{"compound": "reconstructed amorphous SiO2 with free OH, plus 5.5 HF per nm²", "system": "recoil ejection of OSiF2(OH) from the surface, center-of-mass impulse on OSiF2(OH) along the outward normal, with its O atom 2.54 Å below the highest atom and 1 O-Si bond to the substrate, cell area 1.45 nm², T = 0 K", "method": "r²SCAN molecular dynamics", "remark": "not checked against measurements; may be off, as the trajectory didn't conserve energy well; a learned potential made the glass; the threshold for a recoil of one of its atoms alone could be quite different", "threshold recoil energy Eth [eV]": 14.0, "ratio of the threshold recoil energy Tth to the fixed-atom removal energy E_rem": 1.85}